Computed values

LaSCl in R3̄m was studied in r2SCAN+rVV10, where its incompressibility equals 26 GPa.

ZnTaSi2N4 in P-6m2 was studied in r2SCAN, where its magnetic moment per atom equals 0.00 μB/atom.

Sb_Te in Zn₃CdTe₄ in P4̄3m was studied in the study of a defect (r2SCAN+rVV10, along one configuration coordinate), where its defect electron-phonon coupling strength (Huang-Rhys S) equals 13.6 and its width of the acceptor-related luminescence band at room temperature equals 0.27 eV.

RaAc11Sb4Te8 in P-3m1 was studied in r2SCAN+rVV10, where its γ (most stable face and termination) equals 0.59 J m-2.

Within r2SCAN, Ni₃Sc₅ in Pnma is found to have a mass per unit volume of 4.62 g/cc, a formation energy ΔEcp relative to the most competing phases of 47 meV per atom, an atomization energy per atom of 4.58 eV/atom and a DOS at EF of 0.96 per eV per atom.

Within r2SCAN, the (100) surface of Mn3O(SeO3)3 in C2/m is found to have a vacuum work function of 4.70 eV.

RbAsS3 in Immm was studied in r2SCAN+rVV10, where its mean atomic volume equals 28.0 Å³/atom.

Within r2SCAN+rVV10, the (0001) face of ReBeON₂H in R3m (remark: perhaps lowered by a distortion) is found to have a surface formation energy of 0.76 J m-2.

Within r2SCAN, the (21-30) surface of TiTaMo in P3m1 is found to have a surface formation energy of 2.64 J m-2.

Within r2SCAN, Sc₃As₂Te in I4/mmm is found to have a heat of formation of -1.49 eV/atom.

Ir₈Rh₃Ti in P3̄m1 was studied in r2SCAN, where its mean atomic volume equals 14.1 Å³/atom.

Within r2SCAN, AlFe₄Si₃ in Im3̄m is found to have a heat of formation of -0.29 eV/atom.